{"compound": "HfIrGa5", "space_group": "P4/mmm", "method": "r2SCAN+SOC", "ΔEf [eV/atom]": -0.4}
{"compound": "Sn2GePb5", "space_group": "Cmm2", "system": "biaxial ε∥ = +2%, (001) plane", "method": "PBEsol", "DOS within ~0.2 eV of EF [states/eV per atom]": 0.234, "elastic strain energy [meV/atom]": 3.073, "mean in-plane stress σ∥ (positive = tensile) [GPa]": 0.665}
{"compound": "Li2SrPbSb2", "space_group": "P-3m1", "method": "r2SCAN", "average volume per atom [Å^3/atom]": 27}
{"compound": "MgYAuGa", "space_group": "F-43m", "method": "r2SCAN+SOC", "average volume per atom [Å^3/atom]": 20}
{"compound": "ordered W0.5Mo0.5Si2", "space_group": "P4/mmm", "method": "PBEsol", "average volume per atom [Å^3/atom]": 13}
{"compound": "Y4AsS3", "space_group": "I4/mmm", "system": "cell parameters taken from Y4SbS3", "method": "optB88-vdW", "DOS within ~0.2 eV of EF [states/eV per atom]": 0.447}
{"compound": "LaCuSb", "space_group": "P63/mmc", "method": "PBEsol", "lowest Γ-point phonon frequency excluding acoustic modes (imaginary reported as negative) [cm-1]": 50.78, "phonon-limited in-plane resistivity ρab at 300 K [uOhm cm]": 74.88, "phonon-limited resistivity along the c axis at 300 K [uOhm cm]": 119.5, "e-ph coupling constant": 0.703, "electron mean free path λ (300 K) [nm]": 2.079}
{"compound": "CdZn3Se2Te2", "space_group": "R3m", "system": "+0.75% uniaxial strain along [11-20]", "method": "DSH", "computed band gap [eV]": 1.2}
{"compound": "ordered Sn0.8Ge0.2Se", "space_group": "R-3m", "method": "r2SCAN", "G_VRH [GPa]": 34.44, "modulus of elasticity (Hill average) [GPa]": 85.40, "elastic stiffness c11 [GPa]": 97.65, "elastic stiffness c12 [GPa]": 25.37, "elastic stiffness c13 [GPa]": 40.48, "elastic stiffness c33 [GPa]": 84.76}
{"compound": "Rb2CdF4", "space_group": "I4/mmm", "system": "+1.6% biaxial strain in the (001) plane", "method": "SevenNet-0 (machine-learned potential)", "average volume per atom [Å^3/atom]": 21}
{"compound": "ScAu4Sn", "space_group": "P6/mmm", "method": "HSE06", "remark": "doubtful: the k-mesh, or the interpolation on it, may be too coarse", "DOS within ~0.2 eV of EF [states/eV per atom]": 0.347}
{"compound": "AuGaS2", "space_group": "Cc", "method": "PBEsol", "computed min. direct gap [eV]": 1.553}